Computed values

| Formula | Space group | System | Method | Remark | Result | expt. |
|---|---|---|---|---|---|---|
| Si5C4Ge | Cm | neutral Si vacancy (site 5 of 5), 30-atom cell | DFT-r2SCAN | - | average outward movement of the atoms coordinating the defect site 0.010 angstrom; maximum host-atom displacement 1.869 angstrom | - |
| NbV2MoO6 | R3 | - | DFT-PBEsol | doubtful: the moment doesn't fit the electron count, so bands are partly filled on this k-mesh | max. atomic spin moment m_s 1.592 μB | - |
| MgSiAs2 (010) surface | Pna2_1 | 8.4 Å thick film | DFT-PBE | - | ionisation energy 5.33 eV | - |
| Ti3NbCN3 | R3m | neutral Ti vacancy (site 1 of 3), 32-atom cell, from the pure elements | DFT-r2SCAN | doubtful: it includes the strain energy of another functional's geometry | formation enthalpy 3.30 eV | - |
| In3Al2PAs4 (11-20) surface | R3m | 8.4 Å thick film | DFT-PBE | - | average nearest-neighbour interatomic distance 2.531 angstrom; z_max − z_min of the slab's atomic positions 7.261 angstrom; shortest interatomic distance 2.366 angstrom | - |
| Ge5SiN8 | Pm | neutral N vacancy (site 1 of 8), vs. pure elements, 28 atoms/cell | SevenNet-l3i5 (machine-learned potential) | - | formation enthalpy 1.75 eV | - |
| HfSSe | - | I-for-S substitution in a sheet, I doping level: 14.3% | DFT-HSE06 | doubtful: differences from other cells or methods may come from unequal k-meshes, smearings or other settings | calculated largest spacing between adjacent energy levels near the Fermi level 1.395 eV; net magnetic moment of the simulation cell (spin only) 0.500 μB; max. atomic spin moment m_s 0.045 μB | - |
| In6Ga2Se5S3 | Pm | - | PBE+D3(BJ) | - | enthalpy of formation -0.54 eV/atom | - |
| CoRhAl4 (11-20) surface | R-3m | 4.1 Å thick film | PET-OMat-S (machine-learned potential) | - | E_surf 1.36 J/m2 | - |
| NbSiC2 | P63mc | - | DFT-PBE | - | cell parameter a 3.207 angstrom; lattice parameter c 11.13 angstrom | - |
| Ga4Al2P5N | C2 | - | DFT-r2SCAN | - | density ρ 3.772 g/cm^3; average nearest-neighbour interatomic distance 2.196 angstrom; cell parameter a 5.301 angstrom; unit-cell parameter b 15.73 angstrom; lattice parameter c 5.297 angstrom; angle β between the conventional lattice vectors a and c 90.08 deg | - |
| HfW3O8 | C2/m | - | DFT-PBEsol | - | cell volume per atom 11.4 Å³ per atom | - |
| trigonal LiNbO3 (11-20) surface | - | 10.3 Å thick film | HSE06@PBE | - | electron affinity (EA) 3.08 eV | LiNbO3 (R3c): electron affinity = 1.5 eV |
| ScInN2 | C2/m | - | DFT-PBEsol | doubtful | m_e* 0.43 mₑ | - |
| InBi | F-43m | (110) surface, 19.4 Å film | DFT-PBE | - | workfunction 4.14 eV | - |
| CoCuTe4 (001) surface | P2_1/c | 12.7 Å thick film | DFT-PBEsol | - | calculated VBM–CBM gap 0.00 eV | - |